Simulation summary

r²SCAN predicts that MgB (space group R-3m) has a N_2p(EF) of B in states/(eV·B atom) of 0.25.

r²SCAN predicts that Rh3Sm2Ge (space group R-3m) has a N_5d(EF) of Sm in states/(eV·Sm atom) of 0.45, a N_4d(EF) of Rh in states/(eV·Rh atom) of 0.41, a N_4s(EF) of Ge in states/(eV·Ge atom) of 0.046 and a N_4p(EF) of Ge in states/(eV·Ge atom) of 0.40.